Computed values

ωB97M-V/SMD//B3LYP-D4 run on the aqueous cleavage of the Si-Br bond of SiH2(SiH3)-Br (a cluster model of silicon after a halogen's etch) by HF2⁻, 3 further explicit waters, etchant at 1 mol/L, associative path (remark: this method missed its lab check; no saddle was found, so a constrained structure stands in for it; in ωB97M-V/SMD it lies below a neighboring minimum, so is no barrier from that side) finished: Gibbs free energy change at 25 °C from the separated reactants to transition state 1 (Si-F bond-forming step) = 25.9 kJ mol⁻¹
ωB97M-V/C-PCM//B3LYP-D4 run on aqueous cleavage of the Si-Si bond of SiF-Si under the dimer of a nine-atom cage cut from Si(100) and capped with H (a cluster model of silicon) by water, +3 explicit H2O, pure H2O, direct, no adduct (remark: this method missed its lab check; a structure keeps a stray imaginary mode; the vibrations don't confirm a saddle) finished: Gibbs energy of the first transition state relative to the separated reactants (Si-O forms, Si-Si breaks and 2 H transfers, 25 °C) = 109.5 kJ/mol
PBE0-D3(BJ)/SMD//B3LYP-D4 run on aqueous SiH2(OH)-SnH3 + HF reaction (Si–Sn cleavage, SiGeSn cluster model), 1 M etchant, 3 more waters treated explicitly, associative channel (remark: this method missed its lab check; in ωB97M-V/SMD it lies below a neighboring minimum, so is no barrier from that side) finished: Gibbs activation energy ΔG‡ of TS1 measured from the separate reactants (2 H transfers with formation of the Si-F bond, 25 °C) = 53.0 kJ mol⁻¹, G_rel of the 2nd TS (2 H transfers, T = 25 °C, zero at isolated reactants) = 50.5 kJ mol⁻¹
PBE0-D3(BJ)/SMD//B3LYP-D4 run on the aqueous cleavage of the Hf-N bond of Hf(NH2)3-NHHf(NH2)3 (a cluster model of a nitrogen-rich nitride of Hf) by HCl, 3 further explicit waters, etchant at 1 mol/L, its parts already together, a path on which the metal first binds the new group (remark: this method missed its lab check; the vibrations don't confirm a saddle; includes the metal's uptake of water; the metal may hold too few waters; forms with a further bridge, which can be much lower, were left out) finished: Gibbs free energy change at 25 °C from the separated reactants to transition state 1 (Hf-Cl bond-forming step) = -396.4 kJ mol⁻¹